DFT (r2SCAN) gives trigonal HfTi2TaN4 in P-3m1 a Fermi-surface variation of the superconducting energy gap Δ calculated with r2SCAN of 43 %, a r2SCAN superconducting coherence length in the clean limit of 98 nm, a London magnetic penetration depth of the defect-free crystal of 70 nm, a λ⟨ω²⟩ (r2SCAN) of 892 meV² and an α²F-weighted log-average phonon energy from r2SCAN of 30.5 meV.